Calculated properties

DFT (r2SCAN) predicts that intermetallic RhIn3 in P42/mnm has a per-axis rms displacement of Rh atoms from equilibrium at 298 K of 0.075 Å and a per-axis rms displacement of In atoms from equilibrium at 298 K of 0.132 Å.

r2SCAN+rVV10 gives the sodium barium phosphide NaBaP in P-62m (temp. 600 K) a third- to second-order force ratio F_3/F_2 in percent at classical thermal displacements of 26, a percent of heat-carrying phonon scattering due to four-phonon processes of 11 and a Wigner coherence term as a percentage of total κ_L of 15.

HSE06 + SOC gives conduction electrons in α-La2W2O9 an absolute Seebeck coefficient S(T = 900 K) at doping level N = 1e+18 cm⁻³ of -734 μV K⁻¹, an absolute Seebeck coefficient S(T = 900 K) at doping level N = 1e+19 cm⁻³ of -536 μV K⁻¹, an absolute Seebeck coefficient S(T = 900 K) at doping level N = 1e+20 cm⁻³ of -337 μV K⁻¹ and an absolute Seebeck coefficient S(T = 900 K) at doping level N = 1e+21 cm⁻³ of -130 μV K⁻¹.

DFT (r2SCAN) predicts that the Co 2p core level of intermetallic WCo3 in P-6m2 (reference: CoTe2, in space group 164) has a binding energy relative to the Fermi level of 778.22 eV, a core-electron binding energy shift (ΔCEBE) of 0.16 eV, an initial-state contribution to the binding energy shift of 0.77 eV and a final-state screening contribution to the chemical shift of -0.61 eV.

DFT (r2SCAN) gives NP-LaPtSn a rate of change of the top mode's frequency with pressure of 2.9 cm-1/GPa, a Grüneisen constant of the highest-frequency vibration of 1.62, a min. Grüneisen γ (modes ≥ 50 cm-1) of 1.6 and a K_0 of 98 GPa.

r2SCAN + SOC gives hole transport in NaBeB3O6 in Pna21 (remark: The holes are so heavy that they may hop rather than move in bands, which the calculation assumes) an absolute Seebeck coefficient S(T = 900 K) at doping level N = 1e+18 cm⁻³ of 855 μV K⁻¹, an absolute Seebeck coefficient S(T = 900 K) at doping level N = 1e+19 cm⁻³ of 656 μV K⁻¹, an absolute Seebeck coefficient S(T = 900 K) at doping level N = 1e+20 cm⁻³ of 458 μV K⁻¹ and an absolute Seebeck coefficient S(T = 900 K) at doping level N = 1e+21 cm⁻³ of 259 μV K⁻¹.

r2SCAN+rVV10 predicts that ZnIn2Se3S in P1 has a vibrational Helmholtz free energy at 50 K of 28 meV atom⁻¹, a vibrational Helmholtz free energy at 100 K of 23 meV atom⁻¹, a vibrational Helmholtz free energy at 200 K of 0.0 meV atom⁻¹, a vibrational Helmholtz free energy at 298 K of -33 meV atom⁻¹, a vibrational Helmholtz free energy at 600 K of -179 meV atom⁻¹ and a vibrational Helmholtz free energy at 1000 K of -432 meV atom⁻¹.

HSE06 + SOC predicts that conduction electrons in barium lanthanum gold sulfide BaLaAuS3 in Cmcm has a maximum PF/τ at 300 K of 5.5 ×10¹⁰ W/(m K² s), a maximum PF/τ at 600 K of 17 ×10¹⁰ W/(m K² s) and a maximum PF/τ at 900 K of 30 ×10¹⁰ W/(m K² s).

r2SCAN+U gives the chromium zirconium oxide CrZrO4 in P2/c (temp. 300 K) a frequency below which phonons contribute 50% of κ_L in 100 nm grains of 127 cm-1 and a frequency below which phonons contribute 90% of κ_L in 100 nm grains of 364 cm-1.

r2SCAN+rVV10 predicts that Cs2Sn3Sb2S10 in P21/c has a mean vibrational wavenumber of the Cs sublattice of 56 cm-1, a mean vibrational wavenumber of the Sn sublattice of 136 cm-1, a mean vibrational wavenumber of the Sb sublattice of 118 cm-1 and a mean vibrational wavenumber of the S sublattice of 225 cm-1.

DFT (r2SCAN) predicts that HfCuGe2 in P4/nmm has a Δ_SC of 0.094 meV, a London penetration depth λ_L of 48 nm, a superconducting coherence length of 980 nm, a phonon-enhanced Sommerfeld coefficient of 5.1 mJ/(K² mol of formula units), an electronic density of states N(E_F) for both spin directions of 0.37 per eV per atom and an ω_p of 4.9 eV.

DFT (r2SCAN) gives the scandium titanium oxide Sc2Ti2O7 in C2/m a formation energy per atom of -3.56 eV per atom.

DFT (r2SCAN) predicts that the yttrium cobalt boride YCo4B4 in P42/nmc has a per-axis rms displacement of Y atoms from equilibrium at 0 K of 0.034 Å, a per-axis rms displacement of Co atoms from equilibrium at 0 K of 0.037 Å and a per-axis rms displacement of B atoms from equilibrium at 0 K of 0.059 Å.

r2SCAN+U gives the calcium chromium fluoride CaCrF5 in C2/c a percent a-axis strain at 1% volumetric strain of 0.27, a percent change in lattice parameter b per 1% change in volume of 0.39 and a percentage lattice strain Δc/c at 1% volume dilatation of 0.32.

r2SCAN+U+rVV10 predicts that Mn(OH)Cl in Pnma has a calculated minimum vertical gap between the valence and conduction bands of 3.82 eV.

r2SCAN+rVV10 gives the indium niobium oxide InNbO3 in R-3 a vibrational Helmholtz free energy at 50 K of 58 meV atom⁻¹, a vibrational Helmholtz free energy at 100 K of 54 meV atom⁻¹, a vibrational Helmholtz free energy at 200 K of 39 meV atom⁻¹, a vibrational Helmholtz free energy at 298 K of 16 meV atom⁻¹, a vibrational Helmholtz free energy at 600 K of -91 meV atom⁻¹ and a vibrational Helmholtz free energy at 1000 K of -289 meV atom⁻¹.

r2SCAN+rVV10 predicts that nitric acid monohydrate in Pna21 has an average on-site IFC (N) of 961 N/m, an average on-site IFC (H) of 202 N/m and an average on-site IFC (O) of 459 N/m.

r2SCAN+U predicts that the indium titanium fluoride In2TiF6 in P-3m1 (remark: has imaginary modes) has a high-frequency relative permittivity of 3.70, an index of refraction of 1.92, a birefringence of 0.098, a sub-gap reflectivity R of 0.100, an electronic polarizability α_e of 16.4 Å³ per formula unit and a max. polar LO freq. of 626 cm-1.

DFT (r2SCAN) predicts that SrZrSi2O7 in C2 (temp. 300 K) has a third- to second-order force ratio F_3/F_2 in percent at classical thermal displacements of 13, a percent of heat-carrying phonon scattering due to four-phonon processes of 14 and a Wigner coherence term as a percentage of total κ_L of 8.

DFT (r2SCAN) gives the silver gold sulfide Ag3AuS2 in R32 (remark: signs depend on the cell's orientation) an ionic contribution to the Pockels coefficient r11 of -7.69 pm/V and an ionic contribution to the Pockels coefficient r41 of -1.09 pm/V.

HSE06 + SOC gives hole transport in C2H3KN8O2 in P-1 (remark: The holes are so heavy that they may hop rather than move in bands, which the calculation assumes) an absolute Seebeck coefficient S(T = 900 K) at doping level N = 1e+18 cm⁻³ of 767 μV K⁻¹, an absolute Seebeck coefficient S(T = 900 K) at doping level N = 1e+19 cm⁻³ of 568 μV K⁻¹, an absolute Seebeck coefficient S(T = 900 K) at doping level N = 1e+20 cm⁻³ of 369 μV K⁻¹ and an absolute Seebeck coefficient S(T = 900 K) at doping level N = 1e+21 cm⁻³ of 167 μV K⁻¹.

DFT (r2SCAN) gives alpha-Y2NCl3 (temp. 300 K) a lattice contribution to the thermal conductivity parallel to a of 1.2 W/m·K, a κ_ph ∥ b of 1.2 W/m·K and a κ_ph ∥ c of 2.8 W/m·K.

HSE06 + SOC predicts that hole transport in BiAsSe3 in P21/m has an absolute Seebeck coefficient S(T = 300 K) at doping level N = 1e+18 cm⁻³ of 541 μV K⁻¹, an absolute Seebeck coefficient S(T = 300 K) at doping level N = 1e+19 cm⁻³ of 345 μV K⁻¹, an absolute Seebeck coefficient S(T = 300 K) at doping level N = 1e+20 cm⁻³ of 163 μV K⁻¹ and an absolute Seebeck coefficient S(T = 300 K) at doping level N = 1e+21 cm⁻³ of 50 μV K⁻¹.

r2SCAN and r2SCAN+rVV10 gives AgGaGeSe4 in I-4 (remark: signs depend on the cell's orientation) an electronic contribution to the electro-optic coefficient r41 of 3.64 pm/V, an electronic contribution to the electro-optic coefficient r63 of 3.70 pm/V, an electronic contribution to the electro-optic coefficient r51 of -0.50 pm/V and an electronic contribution to the electro-optic coefficient r13 of -0.50 pm/V.